We ran DFT (r2SCAN) on U2PtC2 (110) [I4/mmm] (t_film = 7.4 Å) and found that its density of states within about 0.2 eV of the Fermi level is 1.133 states/eV per atom, its spin polarisation near the Fermi level is 71.45 % and its largest spin moment on one atom is 1.924 μB. When a neutral Zr antisite on the Mg site (site 4 of 5) in CaMg14Zr [P4/mmm] (32-atom supercell) is calculated with r2SCAN-L, the density of states within about 0.4 eV of the Fermi level is 0.601 states/eV per atom.